Computed values

RPBE on r2SCAN+rVV10 geometries gives a polar Pca2_1 Hf0.5Zr0.5O2(001) slab between the (110) faces of two tungsten electrodes shorted together (t = 8 cation layers, cation-ordered, W (bcc) strained to lattice-match the film, abrupt monodomain model, P = 0 for cubic fluorite, upper interface with Y on every outermost cation site and 1/2 V_O per site, P down (away from the upper interface)) (remark: not checked against measurements) a Φn(top interface) − Φn(stoichiometric top interface) of 0.93 eV.